Formula & Symmetry & System & measured & Method & Result \\
\hline
B2Nb2Re & P4/mbm, tetragonal & - & - & GGA-PBEsol & ω_log 28.1 meV; London penetration depth λL in the clean limit 51 nm; superconducting coherence length in the clean limit 834 nm; λ⟨ω²⟩ 566 meV² \\
Sn2IrO6 & P42/mnm & - & - & HSE & calculated Eg 1.68 eV \\
Cl2PbTeTl2 & I4/mmm, tetragonal & - & - & r2SCAN+rVV10 & net spin moment 0.00 μB/atom \\
Ge3InLi & I-4, tetragonal & - & - & r2SCAN+rVV10 & calculated Eg 0.00 eV \\
O8P2SiV & Pccn, orthorhombic & - & - & r2SCAN+U & mean atomic volume 13.6 A^3/atom \\
BiFeInSc3Zr3 & P-6, hexagonal & - & - & GGA-PBEsol & D_calc 6.82 g/cm3; E_compound − E_competing phases 27 meV per atom; density of states at the Fermi energy 1.21 per eV per atom \\
Rb2TlInSe4 & I-42m & temperature: 600, bands: hse06, doping: 19 & - & Boltzmann transport at a constant relaxation time (r2SCAN's bands fitted to HSE06's, with spin-orbit coupling) & thermopower at 600 K for 10¹⁹ cm⁻³ hole doping within the constant scattering time approximation 442 μV K⁻¹; conductivity effective mass m*c for 10¹⁹ cm⁻³ p-type doping at 600 K 1.36 m_0; Fermi surface complexity factor at a hole concentration of 10¹⁹ cm⁻³ and 600 K 1.2; (S²σ)_max for hole doping (CRTA, τ = 10 fs, T = 600 K) 21.3 μW/(cm K²); (S²σ)_max for hole doping along the highest-PF axis (CRTA, τ = 10 fs, T = 600 K) 26.4 μW/(cm K²); thermoelectric power factor (PF) anisotropy ratio, best/worst axis, with hole doping optimised for the best axis (T = 600 K) 1.4 \\
Li2O17Sr8 & I4/mmm, tetragonal & - & - & PBEsol, on the structure from r2SCAN & clamped-ion dielectric permittivity within GGA-PBEsol 3.36 \\
Cs3F16O2P3 & P-1, triclinic & - & - & HSE & calculated smallest direct gap 6.56 eV \\
Al2GaLiO5 & Ima2, orthorhombic & - & - & r2SCAN, of the electrons alone, at long wavelengths & birefringence Δn 0.020; refraction index 1.737 \\
Mg2P2Se6 & P-31c & - & - & HSE06+D3 & formation enthalpy -0.73 eV per atom \\
AgZnIn4 & P4/nbm & - & - & r2SCAN, from the optical spectrum & Drude plasma frequency 7.88 eV \\
HfTaO3N & Cm & - & - & r²SCAN & D_calc 9.48 g/cm3; cohesive energy (E_coh) 7.49 eV per atom \\
Cu16GaLi8Si7 & Fm-3m, cubic & - & - & r²SCAN & D_calc 5.95 g/cm3; E_compound − E_competing phases 16 meV per atom; cohesive energy (E_coh) 3.66 eV per atom; density of states at the Fermi energy 0.23 per eV per atom \\
Nd4O5Se (01-13) & P-3m1, trigonal & - & - & r2SCAN+rVV10 & surface energy 1.16 J m⁻² \\
bcc molybdenum & - & - & superconducting temperature 0.94 K (bcc) & isotropic Eliashberg theory in r2SCAN & isotropic Eliashberg Tc 0.7 K \\